First-principles data

reaction of adsorbed cyclo[CCHCHCHCHCH] with adsorbed O to adsorbed cyclo[CCCHCHCHCH] and OH on Ir(100) by optB88-vdW//rev-vdW-DF2 (remark: the same calculation in rev-vdW-DF2 missed its lab check; the barrier may be too low, as DFT didn't follow the whole path) -> activation barrier from the separately adsorbed reactants 0.84 eV
H<sub>2</sub>O* + I* → HI* + OH* on Mo(110) (6.2 I/nm² precoverage), 1.12 nm² cell by r²SCAN+rVV10//rev-vdW-DF2 (remark: the same calculation in rev-vdW-DF2 missed its lab check on clean surfaces' barriers; the path may rise further; only an estimate, as no saddle converged) -> activation barrier from the separately adsorbed reactants 1.16 eV, reverse activation barrier from the separately adsorbed products 0.07 eV